Calculations on the reaction [C6H17N2Si]* + Ru(tmm)(CO)3 → [C6H17N2Si]Ru(tmm)(CO)2* + CO (Ru(tmm)(CO)3 = tricarbonyl(trimethylenemethane)ruthenium) at a full inhibitor layer of bis(dimethylamino)dimethylsilane (bound by SiMe2(NMe2)2 → SiC6H17N2* + ½ H2; 1.9 per nm²) on bare Ru(0001) (1.57 nm² cell, gas at 10 Pa) with transition-state theory on r²SCAN+rVV10 (remark: not checked against measurements; an unconfirmed saddle; with estimated vibrations) yield a log₁₀ of the Arrhenius prefactor for the surface reaction starting from the adsorbed state, in s⁻¹, at 250 °C of 12.5 and a base-10 logarithm of the unimolecular rate constant from the adsorbed state in s⁻¹ at 250 °C of -5.1.

Calculations on the reaction [C2H3O2]* + Ru(acac)3 → acac* + [C2H3O2]Ru(acac)2 (Ru(acac)3 = tris(acetylacetonato)ruthenium) at a full inhibitor layer of acetic acid (bound by AcOH + OH* → C2H3O2* + H2O; 3.4 per nm²) on OH-terminated amorphous SiO2 (4.1 OH nm⁻²) (in-plane cell area 1.45 nm², pressure of the gas 10 Pa) with transition-state theory on r²SCAN+rVV10 (remark: not checked against measurements; crowded by its periodic images; from a constrained structure, not a true saddle; one patch of a glass that a learned potential made; the slab has a lower form; with estimated vibrations) yield a log₁₀ of the Arrhenius prefactor for the surface reaction starting from the adsorbed state, in s⁻¹, at 250 °C of 10.5 and a base-10 logarithm of the unimolecular rate constant from the adsorbed state in s⁻¹ at 250 °C of -12.6.